Calculated properties

At the r2SCAN+U+rVV10 level, VMoO₅ (P1) shows an effective density of valence states at 300 K of 7.2e+20 per cm³, a distance to the next valence band of its spin of 0.08 eV and a distance to the valence top of the other spin of 1.58 eV.
At the r2SCAN+rVV10 level, C₁₆H₁₄Cl₂Cu₂N₂O₂ (P2₁/c) shows an effective density of valence states at 300 K of 1.6e+21 per cm³ and a distance to the next valence band of 0.00 eV.
According to r²SCAN, K₃Cr(O₂)₄ (I4̄2m) has an effective density of valence states at 300 K of 5.3e+20 per cm³, a distance to the next valence band of its spin of 0.18 eV and a distance to the valence top of the other spin of 0.01 eV.
According to r²SCAN, Na₄MgNp₃N₈ (R3̄m) has an effective density of valence states at 300 K of 7.2e+20 per cm³, a distance to the next valence band of its spin of 0.06 eV and a distance to the valence top of the other spin of 0.10 eV.